First-principles data

## orthorhombic KCuMn3Se4 [Cmme]
DFT-PBE results
ΔEf: -0.62 eV/atom

## monoclinic Na2MgSiO4 [Pc]
DFT-PBE results
ΔEf: -2.45 eV/atom

## orthorhombic Ba2OSe [Pmmn]
DFT-r2SCAN results
ΔEf: -2.55 eV/atom

## cubic ReCl6 [Fm-3m]
DFT-r2SCAN results
ΔEf: -0.70 eV/atom